crystal; system; method; remark; result
O-adsorbed Ag(111) (θ = 1.2 O/nm², initially adsorbate-free surface); reaction 1/2 O2(g) → O(surface), 0.86 nm² supercell; rev-vdW-DF2//r2SCAN+rVV10; r2SCAN+rVV10 missed its lab check; ΔEr averaged over coverage from 0 to this value -0.51 eV
HBr-covered MgO(100) (8.5 HBr/nm², initially bare); reaction HBr(g) → HBr(surface, split or whole), 1.41 nm² supercell; HSE06//r2SCAN+rVV10; "not checked against measurements; a rebuilt layer, which a real surface needn't reach"; mean ΔE_rxn from 5.7 nm⁻² up to this coverage -1.30 eV
fluorinated monoclinic ZrO₂(001), with 7.5 bridging F per nm², after replacing 2.8 O per nm² by 2 F each; reaction O(surface) + F2(g) → 2 F(surface) + 1/2 O2(g), 1.07 nm² supercell; RPBE//r2SCAN+rVV10; "not checked against measurements; a rebuilt layer, which a real surface needn't reach"; ΔEr averaged over coverage from 0 to this value -4.24 eV
Cl/GaN(101̄0) with 2.0 Cl atoms nm⁻² adsorbed on the originally clean surface; reaction Cl(g) → Cl(surface), 0.99 nm² supercell; r2SCAN+rVV10; not checked against measurements; ΔEr averaged over coverage from 0 to this value -3.06 eV
I-adsorbed Nb(110) (θ = 6.5 I/nm², initially adsorbate-free surface); reaction I(g) → I(surface), 0.92 nm² supercell; rev-vdW-DF2//r2SCAN+rVV10; r2SCAN+rVV10 missed its lab check; ΔEr averaged over coverage from 0 to this value -3.77 eV
F-adsorbed Ir(100) (θ = 10.2 F/nm², initially adsorbate-free surface); reaction HF(g) → F(surface) + 1/2 H2(g), 1.18 nm² supercell; RPBE//r2SCAN+rVV10; r2SCAN+rVV10 missed its lab check; ΔEr averaged over coverage from 0 to this value 0.52 eV
anatase TiO₂(001) after O-to-F exchange of 10.9 O atoms/nm² (2 F per O removed), starting from the clean surface; reaction O(surface) + 2 HF(g) → 2 F(surface) + H2O(g), 1.28 nm² supercell; HSE06//r2SCAN+rVV10; "not checked against measurements; a rebuilt layer, which a real surface needn't reach; the starting surface has a lower form"; "ΔEr averaged over coverage from 0 to this value -1.33 eV; mean ΔE_rxn from 7.0 nm⁻² up to this coverage -0.64 eV"
surface obtained from clean α-MoO₃(010) by exchanging 3.1 O/nm² for 2 F apiece; reaction O(surface) + 2 HF(g) → 2 F(surface) + H2O(g), 1.29 nm² supercell; rev-vdW-DF2//r2SCAN+rVV10; "not checked against measurements; the slab may be too thin"; "ΔEr averaged over coverage from 0 to this value -0.35 eV; mean ΔE_rxn from 1.5 nm⁻² up to this coverage -0.50 eV"
initially bare InP(110), after adsorbing 2.7 Cl per nm²; reaction 1/2 Cl2(g) → Cl(surface), 1.47 nm² cell; RPBE//r2SCAN+rVV10; "r2SCAN+rVV10 missed its lab check on metals; a rebuilt layer, which a real surface needn't reach"; "ΔEr averaged over coverage from 0 to this value -1.61 eV; mean ΔE_rxn from 1.4 nm⁻² up to this coverage -1.77 eV"
initially bare GaAs(110), after adsorbing 13.3 Cl per nm²; reaction Cl(g) → Cl(surface), 1.35 nm² cell; r2SCAN+rVV10; "this method missed its lab check on metals; a rebuilt layer, which a real surface needn't reach"; ΔEr averaged over coverage from 0 to this value -2.97 eV
initially bare Au(100), after adsorbing 5.9 Cl per nm²; reaction 1/2 Cl2(g) → Cl(surface), 1.34 nm² cell; RPBE//r2SCAN+rVV10; r2SCAN+rVV10 missed its lab check; "ΔEr averaged over coverage from 0 to this value -0.77 eV; mean ΔE_rxn from 3.0 nm⁻² up to this coverage -0.69 eV"
initially bare tetragonal SrTiO3(001), TiO2-ended, after replacing 2.5 O per nm² by 2 F each; reaction O(surface) + 2 HF(g) → 2 F(surface) + H2O(g), 1.21 nm² cell; r2SCAN+rVV10; not checked against measurements; "ΔEr averaged over coverage from 0 to this value -2.55 eV; mean ΔE_rxn from 0.8 nm⁻² up to this coverage -2.52 eV"